First-principles data

Within r2SCAN, interstitial P (Pᵢ) in titanium silicide (TiSi₂) in Fddd (another low site, P takes a site of Si and pushes that atom out, P next to 3 Si and 4 Ti, host Si displaced off the lattice sites, 0.44 Å from the nearest ideal Si site) is found to have a d_min(P-Si) of 2.19 Å and a d_min(P-Ti) of 2.41 Å.